First-principles data

Compound & Space group & System & Method & Remark & Result \\
\hline
CoPtNi3Al3 & P4mm, tetragonal & neutral cobalt vacancy, 32-atom host supercell & optB88-vdW & - & N(E) within ~0.4 eV of EF 0.705 states/eV per atom \\
La7RuPt4 & Cm, monoclinic & neutral antisite platinum on the lanthanum sublattice (site 6 of 7), 36-atom host supercell & HISS & - & N(E) within ~0.4 eV of EF 0.541 states/eV per atom \\
Ba4PdCuZn2 & P-6m2, hexagonal & - & vdW-DF2 & - & N(E) within ~0.4 eV of EF 0.910 states/eV per atom \\
Zr4FeCo & I422, tetragonal & neutral antisite cobalt on the iron sublattice, 24-atom host supercell & BEEF-vdW & - & N(E) within ~0.4 eV of EF 1.093 states/eV per atom \\
Fe4Co5 & I4/mmm, tetragonal & - & DFT-PBEsol & - & N(E) within ~0.4 eV of EF 0.927 states/eV per atom; spin polarisation of the electronic states near the Fermi level -61.31 %; maximum spin magnetic moment on a single atom 2.634 Bohr magnetons \\
NbTe5 & Cmcm, orthorhombic & - & HSE06+D3(BJ) & - & N(E) within ~0.4 eV of EF 0.345 states/eV per atom \\
Ca9In3N2 & P-3m1, trigonal & - & DFT-PBEsol & - & N(E) within ~0.4 eV of EF 0.748 states/eV per atom \\
CaLaAuGe & F-43m, cubic & neutral boron in an interstitial position, 32-atom host supercell & vdW-DF-cx & - & N(E) within ~0.4 eV of EF 0.411 states/eV per atom \\
WMoCrC3 & P-6, hexagonal & nickel on the chromium site, on 1 of 6 sublattice sites & DFT-r2SCAN & - & N(E) within ~0.4 eV of EF 0.341 states/eV per atom \\
ordered Hf1.5Zr0.5N & P-3m1, trigonal & neutral zirconium interstitial, 36-atom host supercell & DFT-HSE06 & - & N(E) within ~0.4 eV of EF 0.367 states/eV per atom \\
BaMg4In8 & C2/m, monoclinic & - & GAM & - & N(E) within ~0.4 eV of EF 0.418 states/eV per atom \\
Ti2RuZn & P4/mmm, tetragonal & neutral zinc vacancy, 32-atom host supercell & DFT-PBEsol & - & N(E) within ~0.4 eV of EF 0.662 states/eV per atom \\
Ti2NiB2 & P4/mbm, tetragonal & cobalt on the nickel site, on 1 of 8 sublattice sites & DFT-HSE06 & - & N(E) within ~0.4 eV of EF 0.324 states/eV per atom \\
Sc4IrZn3 & P4/mmm, tetragonal & tungsten on the scandium site, on 1 of 16 sublattice sites & DFT-PBEsol & - & N(E) within ~0.4 eV of EF 0.623 states/eV per atom \\
Zr4ZnN3 & P63/mmc & neutral Zn vacancy, 48-atom cell & DFT-HSE06 & - & N(E) within ~0.4 eV of EF 0.361 states/eV per atom \\
ordered Ta0.5Nb0.5C & P-1, triclinic & - & DFT-HSE06 & - & N(E) within ~0.4 eV of EF 0.284 states/eV per atom \\
NbSe2 & P-6m2, hexagonal & iridium on the niobium site (site 1 of 3), on 1 of 12 sublattice sites & HSE06+D3(BJ) & - & N(E) within ~0.4 eV of EF 0.476 states/eV per atom \\
MnFeGa12 & Amm2 & Si substituting for Ga (next to 1 Fe and 10 Ga), 1 in 24 & DFT (LDA) & doubtful: the cells may differ in a second way, such as a distortion that only some of them made, so their differences needn't come from the stated change & N(E) within ~0.4 eV of EF 0.392 states/eV per atom \\
Ni8AgCu4Sn3 & Pmmm & Co substituting for Ni (next to 2 Ag, 4 Cu, 4 Ni and 2 Sn), 1 in 16 & DFT-r2SCAN & - & N(E) within ~0.4 eV of EF 0.507 states/eV per atom \\
Nb4NiAs & P4/mcc, tetragonal & - & DFT-HSE06 & - & N(E) within ~0.4 eV of EF 0.579 states/eV per atom \\
Fe2PtNiN & P4/mmm, tetragonal & - & DFT-PBEsol & - & N(E) within ~0.4 eV of EF 0.835 states/eV per atom; spin polarisation of the electronic states near the Fermi level -54.08 %; maximum spin magnetic moment on a single atom 2.446 Bohr magnetons \\
SrY2Sn9 & P4/mmm, tetragonal & aluminum on the tin site (site 1 of 4), on 1 of 18 sublattice sites & rev-vdW-DF2 & - & N(E) within ~0.4 eV of EF 0.464 states/eV per atom \\
Sc3GeN2 & P63/mmc, hexagonal & neutral scandium vacancy (6-fold site), 36-atom host supercell & MS-B86bl & - & N(E) within ~0.4 eV of EF 0.171 states/eV per atom \\
AgAu3Cu2Sn2 & Pm, monoclinic & - & r²SCAN+D3(BJ) & - & N(E) within ~0.4 eV of EF 0.319 states/eV per atom \\